Simulation summary

LAK on r2SCAN geometries run on InGaZnO4 (amorphous, quench rate = 3 K/ps), O atom (bonded to 1 In, 1 Ga and 2 Zn; 3.02 Å from the defect) at interstitial H (charge -1; as H on metal; nearest metals Zn at 1.6 Å, Ga at 2.0 Å, Zn at 2.2 Å, Zn at 2.8 Å and Ga at 2.9 Å) (remark: such values missed their lab check; a learned potential made the glass; usually not the lowest form at this charge) finished: ¹⁷O C_Q = 1.57 MHz
LAK on r2SCAN geometries run on amorphous mixed oxide of indium, gallium and zinc in the atomic proportions 1:2:1, O atom (bonded to 2 Ga and 1 Zn; 3.39 Å from the defect) at an O vacancy (charge +2; the missing O was bonded to 3 Ga; nearest metals Ga at 2.5 Å, Ga at 2.7 Å, Ga at 3.3 Å, Zn at 3.3 Å and Zn at 3.4 Å) (remark: such values missed their lab check; a learned potential made the glass; includes a lasting rearrangement of the glass) finished: ¹⁷O C_Q = 4.33 MHz
r²SCAN run on amorphous mixed oxide of indium, gallium and zinc in the atomic proportions 1:1:2, O atom (bonded to 2 In and 1 Ga at 1.85 to 2.20 Å), defect-free, quenched sample 4 (remark: such values missed their lab check; a learned potential made the glass) finished: ¹⁷O C_Q = 5.02 MHz, electric field gradient asymmetry parameter = 0.29
LAK on r2SCAN geometries run on amorphous In-Ga-Zn oxide (In:Ga:Zn = 2:1:2), O atom (bonded to 3 In and 1 Zn; 2.84 Å from the defect) at interstitial H (charge -1; as H on metal; nearest metals In at 1.8 Å, In at 2.0 Å, In at 3.0 Å, Ga at 3.0 Å and Zn at 3.2 Å) (remark: such values missed their lab check; a learned potential made the glass; usually not the lowest form at this charge) finished: ¹⁷O C_Q = 2.33 MHz
r2SCAN with semicore states run on amorphous mixed oxide of indium, gallium and zinc in the atomic proportions 3:1:2, O atom (bonded to 1 In and 3 Zn at 1.89 to 2.30 Å), defect-free, quenched sample 2 (remark: such values missed their lab check; a learned potential made the glass) finished: ¹⁷O C_Q = 2.03 MHz
HSE06 on r2SCAN geometries run on amorphous mixed oxide of indium, gallium and zinc in the atomic proportions 2:1:1, O atom (bonded to 2 In and 1 Zn; 3.44 Å from the defect) at an O vacancy holding one H (charge -1; as H on metal; the missing O was bonded to 3 In and 1 Zn; nearest metals Ga at 1.6 Å, In at 1.7 Å, In at 2.4 Å, Zn at 3.0 Å and In at 3.6 Å) (remark: such values missed their lab check; a learned potential made the glass; metals trap two of the electrons, and in HSE06 such forms are almost never as stable as charge +1) finished: ¹⁷O C_Q = 4.32 MHz
HSE06 on r2SCAN geometries run on amorphous oxide of Ga and Zn in the atomic ratio 5:1, O atom (bonded to 3 Ga; 2.87 Å from the defect) at an O vacancy (charge +2; the missing O was bonded to 3 Ga and 1 Zn; nearest metals Ga at 1.9 Å, Zn at 2.4 Å, Ga at 2.4 Å, Ga at 2.5 Å and Ga at 3.2 Å) (remark: such values missed their lab check; a learned potential made the glass) finished: ¹⁷O C_Q = 4.72 MHz
r²SCAN run on amorphous oxide of In and Zn in the atomic ratio 1:5, O atom (bonded to 2 In and 2 Zn; 3.07 Å from the defect) at an O vacancy holding one H (charge +1; as H on metal; the missing O was bonded to 3 In; nearest metals In at 2.1 Å, In at 2.2 Å, In at 2.9 Å, In at 3.5 Å and Zn at 3.6 Å) (remark: such values missed their lab check; a learned potential made the glass) finished: ¹⁷O C_Q = -3.28 MHz, electric field gradient asymmetry parameter = 0.43
HSE06 on r2SCAN geometries run on amorphous mixed oxide of indium, gallium and zinc in the atomic proportions 1:3:2, O atom (of a hydroxyl; neighbours Ga at 1.99 Å (which has 5 O), Ga at 2.02 Å (4 O), In at 2.43 Å (5 O); H at 0.971 Å; 0.97 Å from the defect) at an O vacancy holding two H (charge +2; as one H on metal and a hydroxyl; the missing O was bonded to 2 In, 1 Ga and 1 Zn; nearest metals Ga at 1.7 Å, In at 2.2 Å, Zn at 2.6 Å, In at 2.7 Å and Ga at 3.7 Å) (remark: such values missed their lab check; a learned potential made the glass) finished: ¹⁷O C_Q = -6.42 MHz, electric field gradient asymmetry parameter = 0.28
HSE06 on r2SCAN geometries run on amorphous oxide of In and Ga in the atomic ratio 3:1, O atom (bonded to 2 In and 1 Ga at 1.89 to 2.11 Å), defect-free, quenched sample 4 (remark: such values missed their lab check; a learned potential made the glass) finished: ¹⁷O C_Q = 5.12 MHz
r²SCAN run on amorphous In-Ga oxide (In:Ga = 1:1), O atom (bonded to 3 Ga; 2.87 Å from the defect) at an O vacancy holding one H (charge +1; as H on metal; the missing O was bonded to 2 In and 1 Ga; nearest metals Ga at 1.7 Å, In at 2.1 Å, In at 2.8 Å, Ga at 3.1 Å and Ga at 3.2 Å) (remark: such values missed their lab check; a learned potential made the glass) finished: ¹⁷O C_Q = 5.36 MHz, electric field gradient asymmetry parameter = 0.51
HSE06 on r2SCAN geometries run on Ga2O3 with an amorphous structure, O atom (bonded to 3 Ga; 3.01 Å from the defect) at an O vacancy holding two H (charge 0; as two H on metals; the missing O was bonded to 3 Ga; nearest metals Ga at 1.6 Å, Ga at 1.8 Å, Ga at 2.7 Å, Ga at 2.8 Å and Ga at 3.4 Å) (remark: such values missed their lab check; a learned potential made the glass) finished: ¹⁷O C_Q = 4.31 MHz
HSE06 on r2SCAN geometries run on amorphous In-Ga oxide (In:Ga = 1:2), O atom (bonded to 2 In and 1 Ga at 1.81 to 2.20 Å), defect-free, quenched sample 1 (remark: such values missed their lab check; a learned potential made the glass) finished: ¹⁷O C_Q = 6.73 MHz
LAK on r2SCAN geometries run on amorphous mixed oxide of indium, gallium and zinc in the atomic proportions 5:1:3, O atom (bonded to 3 In and 1 Zn; 3.53 Å from the defect) at an O vacancy (charge +2; the missing O was bonded to 2 In and 1 Zn; nearest metals Zn at 2.2 Å, In at 2.3 Å, In at 2.7 Å, Zn at 3.2 Å and In at 3.3 Å) (remark: such values missed their lab check; a learned potential made the glass) finished: ¹⁷O C_Q = -1.11 MHz
LAK on r2SCAN geometries run on amorphous oxide of In and Ga in the atomic ratio 1:5, O atom (bonded to 4 Ga; 3.88 Å from the defect) at an O vacancy holding one H (charge +1; as H on metal; the missing O was bonded to 3 Ga; nearest metals Ga at 1.9 Å, Ga at 2.1 Å, Ga at 2.3 Å, In at 3.0 Å and Ga at 3.4 Å) (remark: such values missed their lab check; a learned potential made the glass; the sign means little, as η is near 1) finished: ¹⁷O C_Q = 2.18 MHz
r2SCAN with semicore states run on amorphous Ga-Zn oxide (Ga:Zn = 1:2), O atom (bonded to 2 Ga at 1.80 to 1.81 Å), defect-free, quenched sample 2 (remark: such values missed their lab check; a learned potential made the glass; the sign means little, as η is near 1) finished: ¹⁷O C_Q = -4.69 MHz
r²SCAN run on amorphous mixed oxide of indium, gallium and zinc in the atomic proportions 4:2:3, O atom (bonded to 2 In and 2 Zn; 3.57 Å from the defect) at an O vacancy holding two H (charge +2; as one H on metal and a hydroxyl; the missing O was bonded to 4 In; nearest metals In at 2.1 Å, In at 2.3 Å, In at 2.6 Å, In at 2.6 Å and In at 3.3 Å) (remark: such values missed their lab check; a learned potential made the glass) finished: ¹⁷O C_Q = -4.30 MHz, electric field gradient asymmetry parameter = 0.83
HSE06 on r2SCAN geometries run on amorphous mixed oxide of indium, gallium and zinc in the atomic proportions 5:1:6, O atom (bonded to 2 In and 2 Zn; to 1 In and 3 Zn without the defect; 2.29 Å from the defect) at an O vacancy holding one H (charge -1; as H on metal; the missing O was bonded to 1 In and 3 Zn; nearest metals Zn at 1.6 Å, Zn at 1.8 Å, In at 2.0 Å, Zn at 2.2 Å and Zn at 3.1 Å) (remark: such values missed their lab check; a learned potential made the glass; it may ionize in a larger cell; metals trap two of the electrons, and in HSE06 such forms are almost never as stable as charge +1) finished: ¹⁷O C_Q = 2.99 MHz
LAK on r2SCAN geometries run on amorphous In-Ga-Zn oxide (In:Ga:Zn = 10:1:1), O atom (bonded to 3 In and 1 Ga at 2.10 to 2.17 Å), defect-free, quenched sample 2 (remark: such values missed their lab check; a learned potential made the glass) finished: ¹⁷O C_Q = 2.05 MHz
HSE06 on r2SCAN geometries run on amorphous oxide of In and Zn in the atomic ratio 2:1, O atom (bonded to 1 In and 3 Zn at 1.95 to 2.29 Å), defect-free, quenched sample 2 (remark: such values missed their lab check; a learned potential made the glass) finished: ¹⁷O C_Q = -2.63 MHz
r²SCAN run on amorphous mixed oxide of indium, gallium and zinc in the atomic proportions 2:2:1, O atom (bonded to 1 In and 2 Ga; 3.40 Å from the defect) at interstitial H (charge -1; as a hydroxyl; nearest metals Zn at 2.3 Å, Ga at 2.4 Å, Ga at 2.4 Å, In at 2.8 Å and In at 2.9 Å) (remark: such values missed their lab check; a learned potential made the glass; it may ionize in a larger cell; metals trap two of the electrons, and in HSE06 such forms are almost never as stable as charge +1) finished: ¹⁷O C_Q = 4.76 MHz, electric field gradient asymmetry parameter = 0.16
LAK on r2SCAN geometries run on amorphous oxide of In and Ga in the atomic ratio 2:1, O atom (bonded to 2 In and 1 Ga; 2.69 Å from the defect) at interstitial H (charge -1; as H on metal; nearest metals Ga at 1.5 Å, Ga at 2.6 Å, Ga at 2.9 Å, In at 2.9 Å and In at 3.3 Å) (remark: such values missed their lab check; a learned potential made the glass; usually not the lowest form at this charge; includes a lasting rearrangement of the glass) finished: ¹⁷O C_Q = 5.32 MHz